Calculated properties

Task: estimate the ωB97X-D3(BJ) result for the addition reaction WOCl4 + HCOOH → W(HCOO)(OH)Cl4 in the gas phase.
Answer: reaction entropy at 298 K and 1 bar -147.8 J/(mol K) and zero-point contribution to the reaction enthalpy -0.7 kJ/mol

Task: estimate the ωB97X-D3(BJ) result for the gas-phase exchange reaction between SiH[N(CH3)2]3 and Zn(C2H5)2 to form Si(CH2CH3)[N(CH3)2]3 + ZnH(C2H5).
Answer: reaction entropy at 298 K and 1 bar -18.6 J/(mol K) and zero-point contribution to the reaction enthalpy -0.3 kJ/mol

Task: estimate the ωB97X-D3(BJ) result for the reaction of NbI5 with SiHCl3 to form Nb(SiCl3)I4 and HI in the gas phase.
Answer: reaction entropy at 298 K and 1 bar -24.6 J/(mol K) and zero-point contribution to the reaction enthalpy -7.9 kJ/mol

Task: estimate the ωB97X-D3(BJ) result for the gas-phase protolysis NbH3Cp2 + HCl → NbH3CpCl + CpH.
Answer: reaction entropy at 298 K and 1 bar 58.0 J/(mol K) and zero-point contribution to the reaction enthalpy 3.6 kJ/mol

Task: estimate the ωB97X-D3(BJ) result for the reaction of CuI with SiH2Cl2 to form Cu(SiHCl2) and HI in the gas phase.
Answer: reaction entropy at 298 K and 1 bar 4.1 J/(mol K) and zero-point contribution to the reaction enthalpy -8.2 kJ/mol

Q: What does ωB97X-D3(BJ) give for the gas-phase abstraction Ru(MeCp)2 + O → Ru(cyclo[C(CH2)CHCHCHCH])(MeCp) + OH?
A: The reaction entropy at 298 K and 1 bar is 31.0 J/(mol K) and the zero-point contribution to the reaction enthalpy is -14.4 kJ/mol.

Q: What does ωB97X-D3(BJ) give for the gas-phase reaction HfCp2Cl2 + Si(OH)(NH2)3 → Hf(OSi(NH2)3)CpCl2 + CpH (second reactant: a molecular model of a silanol on nitride; surface modeled: silicon nitride) (remark: the new group bends back onto the metal, which a surface may not allow)?
A: The reaction entropy at 298 K and 1 bar is -12.4 J/(mol K) and the zero-point contribution to the reaction enthalpy is -0.4 kJ/mol.